Calculated properties

Na2GeN2 (Pbcn, No. 60), no spin by r²SCAN+rVV10 → modulus of rigidity (G) 42 GPa, modulus of elasticity in tension 107 GPa
Li2YbO2 (P-3m1, No. 164) by r²SCAN → modulus of rigidity (G) 77.1 GPa, modulus of elasticity in tension 185 GPa
silicon(IV) oxide (Cc, No. 9) by r²SCAN → modulus of rigidity (G) 24 GPa, modulus of elasticity in tension 52 GPa; vs lab value: SiO2 (amorphous): shear modulus 32 GPa (293 K); SiO2 (amorphous, fused quartz): Young's modulus 73.1 GPa
Co2ZrIn (Fm-3m, No. 225) by PBE → modulus of rigidity (G) 72.3 GPa, modulus of elasticity in tension 187 GPa
LuOBr (Pmmn) by r²SCAN+rVV10 → modulus of rigidity (G) 21 GPa, modulus of elasticity in tension 53 GPa
Mg6Ti8Nb4N17 (I4_1/a, No. 88) by r²SCAN → modulus of rigidity (G) 158 GPa, modulus of elasticity in tension 386 GPa
sodium metatantalate (R-3, No. 148), no spin by r²SCAN → modulus of rigidity (G) 45 GPa, modulus of elasticity in tension 116 GPa
tungsten hemiboride (I4/mcm, No. 140) by r²SCAN → modulus of rigidity (G) 168.4 GPa, modulus of elasticity in tension 435 GPa
dicesium sodium hexacyanocobaltate (Fm-3m, No. 225) by r²SCAN+rVV10 → modulus of rigidity (G) 8 GPa, modulus of elasticity in tension 21 GPa
KF3 (R-3m, No. 166) by r²SCAN+rVV10 → modulus of rigidity (G) 16 GPa, modulus of elasticity in tension 41 GPa
RhCuGe (Pnma, No. 62) by r²SCAN → modulus of rigidity (G) 38 GPa, modulus of elasticity in tension 106 GPa
CeIrGa (P-62m, No. 189) by r²SCAN → modulus of rigidity (G) 41 GPa, modulus of elasticity in tension 112 GPa
CsCrF4 (P-62m, No. 189) by r²SCAN+rVV10 → modulus of rigidity (G) 24 GPa, modulus of elasticity in tension 60 GPa
LiBeN (P2_1/c, No. 14) by r²SCAN → modulus of rigidity (G) 75 GPa, modulus of elasticity in tension 180 GPa
U2Ta (P6/mmm) by r²SCAN → modulus of rigidity (G) 128 GPa, modulus of elasticity in tension 305 GPa
caesium dicyanamide (P1, No. 1) by r²SCAN+rVV10 → modulus of rigidity (G) 13 GPa, modulus of elasticity in tension 33 GPa
RbCu3O4 (P4/mmm, No. 123) by r²SCAN+rVV10 → modulus of rigidity (G) 29 GPa, modulus of elasticity in tension 74 GPa
Pd3Au4Sn (P4mm, No. 99) by r²SCAN → modulus of rigidity (G) 39 GPa, modulus of elasticity in tension 109 GPa
TmNi4In (F-43m, No. 216) by PBE → modulus of rigidity (G) 56.6 GPa, modulus of elasticity in tension 149 GPa
SrGa4 (I4/mmm, No. 139) by r²SCAN+rVV10 → modulus of rigidity (G) 33 GPa, modulus of elasticity in tension 84 GPa
NiBe5B (P4/mmm, No. 123) by r²SCAN → modulus of rigidity (G) 132 GPa, modulus of elasticity in tension 309 GPa
CsAuO (I4/mmm, No. 139) by r²SCAN+rVV10 → modulus of rigidity (G) 11 GPa, modulus of elasticity in tension 30 GPa
B2S2O9 (C2, No. 5) by r²SCAN+rVV10 → modulus of rigidity (G) 42 GPa, modulus of elasticity in tension 94 GPa
LuPdIn (P-62m, No. 189) by r²SCAN → modulus of rigidity (G) 32 GPa, modulus of elasticity in tension 87 GPa
delta-rubidium triiodoplumbate by r²SCAN+rVV10 → modulus of rigidity (G) 8 GPa, modulus of elasticity in tension 20 GPa
Cs2Cu2HfTe4 (C222, No. 21) by r²SCAN+rVV10 → modulus of rigidity (G) 17 GPa, modulus of elasticity in tension 42 GPa
Y3Au4In5 (P-43m, No. 215) by r²SCAN → modulus of rigidity (G) 28 GPa, modulus of elasticity in tension 75 GPa
LaAu2 (Imma, No. 74) by PBE → modulus of rigidity (G) 14 GPa, modulus of elasticity in tension 39 GPa
Dy4Au9In3 (Pm-3m), no spin by PBE → modulus of rigidity (G) 20 GPa, modulus of elasticity in tension 56 GPa
ordered Cs0.5Li0.5HgBr3 (I4/mcm, No. 140) by r²SCAN+rVV10 → modulus of rigidity (G) 3 GPa, modulus of elasticity in tension 8 GPa
TbB2 (P6/mmm) by PBE → modulus of rigidity (G) 145.5 GPa, modulus of elasticity in tension 336 GPa
Pd2AgZn (P4/mmm, No. 123) by r²SCAN → modulus of rigidity (G) 47 GPa, modulus of elasticity in tension 127 GPa